DFT results

* non-crystalline CaMgSi<sub>2</sub>O<sub>6</sub>, reaction Si-O + HF → Si-F + H-O of one molecule with one Si-O bond, one representative site: d(Si–O) = 1.67 Å, attacked Si neighbors 4 O, leaving O neighbors 2 Si + 1 Ca, ∠Si–O–X = 88°, 111° from this bond: PBE0-D3(BJ) on r²SCAN+rVV10 geometries (remark: barely checked against measurements; a learned potential made the glass; other bonds change too; probably about 0.2 eV too low, to judge by coupled cluster on molecules; the search is unsure in glasses with a metal) E(TS) − E(free molecule) − E(empty glass) 0.66 eV
* borophosphosilicate glass with three B and two P to 14 Si (modelled as Si28B6P4O75), reaction P=O + HCl → P(Cl)-OH of one molecule with one P=O bond, at one 1.45 Å bond picked as typical, with the attacked P bonded to O at 1.45, O at 1.56, O at 1.56 and O at 1.58 Å, and the double bond's O to 1 P: r²SCAN+rVV10 (remark: barely checked against measurements; the glass is a bond-switching model; probably about 0.2 eV too low, to judge by coupled cluster on molecules; includes a lasting rearrangement of the glass) E(TS) − E(free molecule) − E(empty glass) 0.79 eV
* non-crystalline La<sub>2</sub>Si<sub>2</sub>O<sub>7</sub>, reaction Si-O + HF → Si-F + H-O of one molecule with one Si-O bond, lowest located in a site search for this bond type: rev-vdW-DF2 on r²SCAN+rVV10 geometries (remark: barely checked against measurements; a learned potential made the glass; probably about 0.2 eV too low, to judge by coupled cluster on molecules; the search is unsure in glasses with a metal; the molecule may have easier ways to react; the attacked bond doesn't fully break) E(TS) − E(free molecule) − E(empty glass) -0.46 eV
* amorphous SiOₓ with x = 1.75 (modelled as Si40O70), reaction Si-Si + NH3 → Si-NH2 + H-Si of one molecule with one Si-Si bond, at one 2.3 Å bond picked for a low product, with the attacked Si bonded to 3 O and 1 Si, and the leaving Si to 3 O and 1 Si at angles of 110°, 110° and 111° to the bond: r²SCAN on r²SCAN+rVV10 geometries (remark: barely checked against measurements; the glass is a bond-switching model; other bonds change too; probably about 0.2 eV too low, to judge by coupled cluster on molecules) E(TS) − E(free molecule) − E(empty glass) 2.43 eV, activation energy E<sub>a</sub> from the lowest-energy pre-reaction state at the bond 2.28 eV
* non-crystalline Zr<sub>2</sub>Al<sub>2</sub>O<sub>7</sub>, reaction Zr-O + NH3 → Zr-NH2 + H-O of one molecule with one Zr-O bond, at a single 2.03 Å bond chosen to give a low transition state and a low product, with the attacked Zr bonded to 7 O and the departing O bonded to 1 Al and 2 Zr at 104° and 129° to the bond: r²SCAN+rVV10 (remark: barely checked against measurements; a learned potential made the glass; other bonds change too; probably about 0.2 eV too low, to judge by coupled cluster on molecules; the search is unsure in glasses with a metal; the attacked bond doesn't fully break) E(TS) − E(free molecule) − E(empty glass) 1.08 eV
* amorphous SnO2, reaction Sn-O + NH3 → Sn-NH2 + H-O of one molecule with one Sn-O bond, at one 2.06 Å bond picked as typical, with the attacked Sn bonded to 5 O, and the leaving O to 3 Sn at angles of 119° and 131° to the bond: r²SCAN on r²SCAN+rVV10 geometries (remark: barely checked against measurements; a learned potential made the glass; other bonds change too; probably about 0.2 eV too low, to judge by coupled cluster on molecules; the search is unsure in glasses with a metal) E(TS) − E(free molecule) − E(empty glass) 3.01 eV, activation energy E<sub>a</sub> from the lowest-energy pre-reaction state at the bond 0.75 eV
* hydrogenated amorphous silicon carbide (SiC:H) with 42% H (modelled as Si40C44H60), reaction Si-C + HBr → Si-Br + H-C of one molecule with one Si-C bond, at one 1.92 Å bond picked as typical, with the attacked Si bonded to 4 C, and the leaving C to 2 H and 2 Si at angles of 103°, 109° and 120° to the bond: rev-vdW-DF2 on r²SCAN+rVV10 geometries (remark: barely checked against measurements; the glass is a bond-switching model; other bonds change too; probably about 0.2 eV too low, to judge by coupled cluster on molecules; the highest of 2 saddles; a higher saddle may lie on the way) E(TS) − E(free molecule) − E(empty glass) 3.32 eV, activation energy E<sub>a</sub> from the lowest-energy pre-reaction state at the bond 0.29 eV
* a-SiO<sub>2</sub> (normal density, bond-switching model), reaction Si-O + HCl → Si-Cl + H-O of one molecule with one Si-O bond, breaking one 1.64 Å bond, chosen for its low saddle-point energy, between an attacked Si with 4 O ligands and a leaving O linking 2 Si at an angle of 113°: r²SCAN on r²SCAN+rVV10 geometries (remark: barely checked against measurements; the glass is a bond-switching model; probably about 0.2 eV too low, to judge by coupled cluster on molecules) E(TS) − E(free molecule) − E(empty glass) 0.97 eV, activation energy E<sub>a</sub> from the lowest-energy pre-reaction state at the bond 1.03 eV
* non-crystalline ZrSiO<sub>4</sub>, reaction Si-O + H2 → Si-H + H-O of one molecule with one Si-O bond, average of 3 typical bonds: rev-vdW-DF2 on r²SCAN+rVV10 geometries (remark: barely checked against measurements; a learned potential made the glass; probably about 0.2 eV too low, to judge by coupled cluster on molecules; the search is unsure in glasses with a metal; at some sites the attacked bond doesn't fully break) E(TS) − E(free molecule) − E(empty glass) 2.37 eV
* (2×1) Si(100) with H on every dimer atom, one each, etch step (*Si)2SiI2 + I(g) → (*Si)SiI3 + *Si• (I• breaking the Si-Si back bond; once the site has reacted with 1 HI), 1.18 nm² surface cell: rev-vdW-DF2//r²SCAN+rVV10 (remark: r2SCAN+rVV10 missed its lab check on barriers; a barrierless path may exist; a structure isn't fully relaxed; its electronic state is in doubt; semilocal DFT tends to lower or remove radicals' barriers; without the halogen atom's spin-orbit coupling) TS energy relative to separated reactants -0.59 eV